DFT results

r²SCAN+rVV10 gives BaUI6 (space group Cc, no. 9) a m*_DOS (electrons) of 5.2 m0, a Nc at 300 K of 3e+20 cm^-3, a gap to the next-higher conduction band in the same spin channel of 0.00 eV, a separation between Ec↑ and Ec↓ of 0.99 eV, a valence-band hole effective mass of 34 m0 and a mh* (DOS) of 9.3 m0.